isolated slab of 6 cation layers cleaved from bulk rutile TiO2 (P42/mnm) along the (110) plane, 2×1 cell, bare, doped with 2 Lu for Ti and 1 O vacancy per 38 Å² cell, dopants in the outermost cation layer
functional: r²SCAN on r²SCAN+rVV10 geometries
remark: not checked against measurements
solution energy (taking up bixbyite Lu2O3 and giving off rutile TiO2): 0.587 eV per Lu
doping-induced change in the vacuum level difference (dopant-side surface minus opposite surface): -0.55 eV